Calculated properties

InGaAlP₃ [P3m1], +1% biaxial strain in the (10-10) plane
functional: HSE06@PBE
computed E_gap: 1.87 eV

KCa₄AsO₃ [P6̄m2], -1% biaxial strain in the (10-10) plane
functional: DFT (PBEsol)
electron band mass: 0.37 m_0

AgZn2GaO4 [P2/m]
functional: DFT (PBEsol)
shortest O–neighbor distance in the first coordination shell: 1.981 Å
longest O–neighbour distance in the first coordination sphere: 2.271 Å

AlZrCN [P4/mmm]
functional: DFT (PBE)
D(E) averaged from about 0.2 eV below to about 0.2 eV above EF: 0.247 states/eV per atom